Calculated properties

DFT (r2SCAN) gives a Ga atom (bonded to 4 O; 3.84 Å from the defect) at interstitial H (charge -1; as H on metal; nearest metals Zn at 1.7 Å, In at 2.1 Å, Zn at 2.9 Å, Ga at 3.0 Å and In at 3.2 Å) in amorphous InGaZnO4 (remark: such values missed their lab check; a learned potential made the glass; usually not the lowest form at this charge; includes a lasting rearrangement of the glass) a ⁷¹Ga QCC (C_Q) of 27.7 MHz and a quadrupole asymmetry parameter η of 0.32.